Crystal  Space group  System  Theory  Remark  Result
Ca3Y intermetallic  P4/nmm, #129  neutral missing Ca atom (VCa) (site 2 of 3), 32-atom cell  r2SCAN  -  density of states within about 0.4 eV of the Fermi energy 1.209 states/eV per atom
Ti6CuZn intermetallic  P4/mmm, #123  -  HSE06  -  density of states within about 0.4 eV of the Fermi energy 0.910 states/eV per atom
chromium nickel phosphide (CrNiP)  P-62m, #189  -  HISS  -  density of states within about 0.4 eV of the Fermi energy 0.141 states/eV per atom; DOS spin polarization near E_F 19.33 %; maximum site-projected spin moment 3.280 Bohr magnetons
Y2Co2In intermetallic  P4/mbm, #127  -  r2SCAN  doubtful: it relaxed to a cell whose proportions differ from the given one's by over 8%  density of states within about 0.4 eV of the Fermi energy 0.778 states/eV per atom; DOS spin polarization near E_F -32.10 %; VRH shear modulus G 37.27 GPa; Young's modulus E in the Hill approximation 95.57 GPa; elastic stiffness c11 105.1 GPa; elastic stiffness c12 47.62 GPa